Computed values

We ran r²SCAN+SOC on Mo4Cu [I4/m] and found that its average DOS within approximately ±0.2 eV of the Fermi level is 0.800 states/eV per atom. When LiAuCa [#44] (on the lattice of CaAuAg) is calculated with OFR2, the average DOS within approximately ±0.2 eV of the Fermi level is 0.467 states/eV per atom. We ran PBEsol+SOC on Co5Pt [Cmmm] and found that its average DOS within approximately ±0.2 eV of the Fermi level is 1.130 states/eV per atom, its largest local spin magnetic moment μ_spin is 1.661 μB and its maximum on-site orbital magnetic moment (absolute value) is 0.069 μB. We ran HSE06 on Cu2W [#191] and found that its average DOS within approximately ±0.2 eV of the Fermi level is 0.545 states/eV per atom and its average Fermi velocity is 3.910 10⁵ m/s. When Pd7V [#139] is calculated with TASK, the average DOS within approximately ±0.2 eV of the Fermi level is 0.839 states/eV per atom. We ran LDA on Cu5In [C2/m] (+3% biaxial strain in the (001) plane) and found that its average DOS within approximately ±0.2 eV of the Fermi level is 0.316 states/eV per atom, its strain energy per atom is 18.56 meV/atom and its half-trace of the in-plane stress tensor (compression negative) is 7.075 GPa. We ran HSE06 on Zn2Ni3Mo [#123] and found that its average DOS within approximately ±0.2 eV of the Fermi level is 0.415 states/eV per atom. When CuNb3N [#221] (on the lattice of Nb3AuN) is calculated with r²SCAN+D3(BJ)-ATM+SOC, the average DOS within approximately ±0.2 eV of the Fermi level is 0.872 states/eV per atom. We ran r²SCAN on Al4Ni5Ta [#123] and found that its average DOS within approximately ±0.2 eV of the Fermi level is 0.541 states/eV per atom. When RuPd [P4/nmm] is calculated with MGGAC, the average DOS within approximately ±0.2 eV of the Fermi level is 1.018 states/eV per atom and the average Fermi velocity is 4.716 10⁵ m/s. When Al3Ru2 [#139] (+2.25% shear strain between [100] and [001]) is calculated with r²SCAN, the average DOS within approximately ±0.2 eV of the Fermi level is 0.244 states/eV per atom, the strain energy per atom is 2.718 meV/atom and the τ is 2.838 GPa. When Al4CuCaGe2 [#166] (on the lattice of CaAuAl4Ge2) is calculated with r²SCAN+rVV10+SOC, the average DOS within approximately ±0.2 eV of the Fermi level is 0.203 states/eV per atom. We ran LDA on AlTa4Si [#97] and found that its average DOS within approximately ±0.2 eV of the Fermi level is 0.617 states/eV per atom. We ran GGA-PBEsol on RhNbSb [#216] and found that its average DOS within approximately ±0.2 eV of the Fermi level is 1.434 states/eV per atom, its average Fermi velocity is 2.083 10⁵ m/s, its G_Hill is 40.89 GPa, its Young's modulus (Voigt–Reuss–Hill average) is 113.7 GPa, its elastic stiffness constant C11 is 224.5 GPa and its elastic stiffness constant C12 is 145.7 GPa. We ran HSE06 on LaAuSn [P63mc] (-1% biaxial strain in the (0001) plane) (remark: doubtful: the average over energy may be far from the value at the Fermi level itself, and can even change the other way) and found that its average DOS within approximately ±0.2 eV of the Fermi level is 0.214 states/eV per atom. When Sr2N2F [#15] is calculated with vdW-DF3-opt2, the average DOS within approximately ±0.2 eV of the Fermi level is 0.333 states/eV per atom.